Computed values

| formula | symmetry | system | method | remark | result |
|---|---|---|---|---|---|
| the reaction H2O2* → OOH* + H* on Ir(111) precovered with 1.9 (MeCp) per nm² | - | 1.61 nm² cell | optB88-vdW//rev-vdW-DF2 | the same calculation in rev-vdW-DF2 missed its lab check on clean surfaces' barriers; an adsorbed state may be short-lived | reverse reaction barrier with respect to separately adsorbed products 0.70 eV |
| single Cr adatom on clean MgO(100) | - | - | r2SCAN+rVV10 | - | nearest-neighbor O distance at the lowest-energy site 2.24 Å; adsorption height at the most stable site, measured from the clean surface's topmost atom 2.31 Å; net atomic charge from Bader analysis at the most stable site 0.01 e; size of the adatom's Hirshfeld spin moment at its lowest-energy binding site 5.50 μB |
| the reaction N2H4* → 2 NH2* on Mo(110) precovered with 4.5 N(CH3)2 per nm² | - | 1.12 nm² cell | optB88-vdW//rev-vdW-DF2 | not checked against measurements; the layer rearranges into a higher form than its reference, and a lower one may exist | ΔEr (each adsorbed species calculated separately) -2.89 eV |
| bilayer of SnSSe (Se-Sn-S from the bottom) on SnSSe (S-Sn-Se from the bottom) in AbC CaB stacking | - | sites lettered from the bottom, anions in capitals | r2SCAN+rVV10 | not checked against measurements | stacking energy relative to AbC AbC 75.33 meV per unit cell; interlayer spacing d (between the facing atomic planes) 3.865 Å |
| gallium nitride | - | (Zn_Ga–Ca_Ga) defect complex, in its lowest form at each charge | r²SCAN | the pair may not be bound; not checked against measurements | relaxation volume (charge state -2, electron reservoir at the VBM) 13.1 Å³; relaxation volume in charge state -2 with the Fermi level at the conduction band minimum 1.7 Å³; slope of defect formation energy vs. (001) biaxial tensile strain, charge state -2, Fermi level at VBM -232 meV/%; strain derivative of the defect formation energy for uniaxial stress along [100] (tensile strain positive), charge state -2, EF at the VBM, minimum over defect orientations -80 meV/%; maximum strain derivative of the defect formation energy over orientations, uniaxial tension along [100], charge state -2, Fermi level at the VBM -74 meV/% |
| germanium | - | (V_Ge–S_Ge) defect complex, net spin 0 μB at charge 0 and 1 μB at charge -1 | HISS | the spin is unsure; such values missed their lab check | emission FWHM at 0 K for electron capture in charge state 0 0.09 eV; emission bandwidth at 0 K for hole capture by a center of charge -1 0.06 eV |
| shorted MIM capacitor with a wurtzite AlN(0001) dielectric and Pt(111) electrodes | - | 8 cation planes thick, fcc Pt strained to fit the film, single domain, with 1/3 F added for each outermost cation at its top interface, polarized away from the top interface | r2SCAN+rVV10 | not checked against measurements; an interface reacted | out-of-plane zero-field polarization of the structure at the film center, relative to the layered hexagonal phase 136.4 μC/cm2; electric displacement field at the center of the film 137.5 μC/cm2; through-thickness strain in the middle of the film relative to bulk strained to the same in-plane lattice 0.1 % |
| tetragonal hafnium silicate | I4_1/amd, #141 | Co_Hf center, charge -3, spin 1, about C2v symmetry, nucleus: O with 1 Si at 1.60 Å, 1 Hf at 2.10 Å and 1 Co at 2.15 Å, 2.15 Å from the atom with the most spin, mean of 2 alike | PBEsol on HSE06 geometries | - | isotropic hyperfine parameter a for ¹⁷O -17.9 MHz; ¹⁷O dipolar hyperfine coupling T (A∥ = a_iso + 2T) -1.80 MHz; CQ(¹⁷O) -2.17 MHz; net spin within the atom's Voronoi cell 0.014 electrons |
| orthorhombic antipolar ZrO2 (space group No. 61, Pbca) containing scandium on 12.5% and tungsten on 6.25% of its cation sites | - | stress-free, one quasi-random Zr26Sc4W2O64 cell | GGA-PBEsol | not checked against measurements | calculated band gap Eg (counting any defect levels) 2.36 eV |
| α-cristobalite SiO2(101) with 4.9 single silanols per nm² | - | band of the symmetric Hf-N stretch of N bonded to two C and Hf (mixed with the rock of CH3 bonded to N; symmetric N-C stretch of CH3 bonded to N; one mode per cell) at the reacting site after the step Zn-O-H* + Hf(NMe2)4 → Zn-O-Hf(NMe2)3* + HNMe2 (earlier: ZnMe2 binds at O-H and loses Me as CH4, then H2O replaces the grafted group's Me with OH, releasing CH4), 1.6 nm² cell | r2SCAN+rVV10 | the product may have lower forms | mean length of the bonds involved in the stretch 2.035 Å; bond-projected interatomic force constant in Cartesian coordinates 18.7 eV/Å²; fraction of the band's vibrational character from the assigned motion 44 % |
| the gas-phase silylation NbH3Cp2 + SiH4 → NbH2(SiH3)Cp2 + H2 | - | - | r2SCAN-D4//ωB97X-D3(BJ) | not checked against measurements | enthalpy of reaction at 298 K -31.5 kJ/mol |
| Ga-Zn-O in the amorphous phase (Ga:Zn at. ratio 2:1) | - | Ga atom (bonded to 5 O at 1.84 to 2.24 Å), defect-free, quenched sample 5 | HSE06 on r2SCAN geometries | such values missed their lab check; a learned potential made the glass | ⁷¹Ga quadrupole coupling constant (C_Q) 19.3 MHz |
| amorphous AlOF | - | ligand transfer F* + Ga(CH3)3 → CH3* + GaF(CH3)2, which hands CH3 to a top Al atom (originally bonded to 4 F and 2 O), 1.39 nm² cell | r2SCAN+rVV10 | this method missed its lab check on barriers; a higher saddle may lie on the way; a lower path may exist; a more strongly bound state lies off this path; one site of one small amorphous model; the barrier may be largely the molecule's release from another site; the ligand ends on another atom; the starting site has a lower form | largest cumulative energy rise from any state to a later one on the reaction and desorption pathway 1.89 eV |
| t-Hf0.5Zr0.5O2 (112) slab in vacuum (P42/nmc, 8 cation layers) | - | indexed on a 3.6 × 3.6 × 5.2 Å cell, Hf and Zr in alternate planes, with 2 H2O taken up on each face per 37 Å² cell | one-shot HSE06 on r2SCAN+rVV10 orbitals and geometries | this method missed its lab check; it may have no barrier to the lower form; sensitive to the arrangement of H; only metastable; the k-mesh can miss a band edge | E_vac − E_VBM(bulk) on the side with the higher vacuum level 7.66 eV; IP (bulk VBM, lower-vacuum-level side) 7.20 eV |
| the reaction N2O* → NO* + N* on Ru(0001) precovered with 0.6 cymene per nm² | - | 1.59 nm² cell, cymene: p-cymene | rev-vdW-DF2 | this method missed its lab check on clean surfaces' barriers | forward activation barrier from the adsorbed reactant 0.08 eV; reverse reaction barrier with respect to separately adsorbed products 2.34 eV |
| Ru(EtCp)2 adsorbed on fluorinated bixbyite Y2O3(111), with 3.1 bridging F per nm² | - | coverage 0.52 per nm², intact | r2SCAN+rVV10 | - | adsorbate net charge from Bader analysis 0.00 e; adsorbate-induced shift of the vacuum level -0.40 eV |